Q: What does HSE06 on r²SCAN geometries give for a Zn atom (bonded to 4 O; 3.16 Å from the defect) at an O vacancy (charge +2; the missing O was bonded to 1 Ga and 2 Zn; nearest metals Zn at 2.3 Å, Ga at 2.3 Å, Ga at 3.0 Å, Zn at 3.2 Å and Ga at 3.8 Å) in amorphous InGaZnO4 of low density (5.53 g/cm³) (remark: such values missed their lab check; a learned potential made the glass; includes a lasting rearrangement of the glass)?
A: The nuclear quadrupole coupling constant C_Q of ⁶⁷Zn is 34.3 MHz.